Compound  Space group  Method  Remark  Calculated E_gap [eV]  lab value
Na₂MgSn₂S₆  C2/m  DD-r2SCANH with spin-orbit coupling  -  3.16  -
LuInO₃  P6₃cm  DD-r2SCANH with spin-orbit coupling  -  4.27  -
HgGaSbTe  I2₁2₁2₁  HSEsol  -  0.42  -
AgZn2BO4  I-42m  an optimally tuned hybrid with spin-orbit coupling  -  2.78  -
Ag₂MgSiTe₄  I4̄2m  DD-RSH-CAM with spin-orbit coupling  -  1.46  -
Ti₃ON  R3c  r2SCAN+rVV10  -  0.00  -
K₂ZrTeO₆  Fm3̄m  r2SCAN+rVV10  -  3.13  -
ZnN₄H₈Cl₂  C2/m  HSE06 with spin-orbit coupling  -  6.37  -
Cd₂ZnTe₃  Cc  G0W0 with spin-orbit coupling  -  1.74  -
Cs₃Nd(PO₄)₂  P2₁/m  HSE06  4f levels left out  6.55  -
Al2SiO5  Pnnm  HSE06  -  6.85  band gap 9.2 eV (andalusite, 300 K, normal-incidence specular reflectance)
RbBa₂Ta₃O₁₀  P4/mmm  r2SCAN  -  2.51  -
LaSiTe3  P21/c  HSE06  -  2.08  -
Cu₂ZnO₄  I4₁/amd  HSE06  -  2.27  -
Y₅SbSe₄  Immm  r2SCAN  -  0.00  -
Zn₂GeS₄  I4̄  HSE06  -  3.10  -
ordered Mg₀.₇₅Cd₀.₂₅O  Cm  HSE06  -  3.39  -
Sr₂Sn  Pnma  G0W0 with spin-orbit coupling  -  0.73  -
Sc₂Ti₂O₇  C2/m  r2SCAN+U+rVV10  -  4.28  -
CuAl₃P₂Se₂  P4̄m2  r2SCAN  -  1.20  -
Sc₆VO₁₂  R3̄  HSE06  -  0.00  -
Gd₃GaO₆  Cmc2₁  HSE06  -  5.26  -
scheelite-type BaWO4  I41/a  DD-r2SCANH with spin-orbit coupling  -  7.87  -
alpha-Zr2O(PO4)2  C2/m  DD-r2SCANH with spin-orbit coupling  -  7.80  -
NaAlH4  I41/a  r2SCAN  -  5.21  -
Ce7ZrO16  P4/mmm  HSE06  -  3.43  -
AlGeTe  R-3m  DD-RSH-CAM with spin-orbit coupling  -  1.43  -
CsAs₂Te₄  P1̄  HSE06  -  1.41  -
BeZnSi2As4  I-4  HSE06  -  1.77  -
TlCuHfS₃  Cmcm  HSE06  -  1.75  -
Ag3SbTe3  R3c  HSE06  -  1.00  -
MgMn₅O₈  I4̄m2  r2SCAN+rVV10  -  1.12  -